Simulation summary

## orthorhombic Hg2SeTe (space group I212121)
DFT (r2SCAN) results
ΔE relative to the I-42m configuration: -0.579 meV/atom

## tetragonal SrLa3Mg4 (space group P4/mmm)
DFT (r2SCAN) results
elastic tensor component C33: 39.70 GPa
elastic tensor component C44: 31.24 GPa
Poisson's ratio (Hill): 0.251
longitudinal wave velocity of the polycrystalline aggregate: 3.785 km/s
polycrystalline transverse sound velocity: 2.183 km/s
Debye temperature from elastic constants: 225.7 K

## C8H18N2Te4 (space group C2/m), +1.5% biaxial strain in the (100) plane
r²SCAN+D3(BJ) results
hole eff. mass (directional harmonic avg.): 1.157 m_0

## orthorhombic RuCo4Ni (space group Amm2)
SevenNet-l3i5 (machine-learned potential) results
remark: without LO-TO splitting
maximum zone-center phonon frequency (no LO-TO splitting): 301 cm-1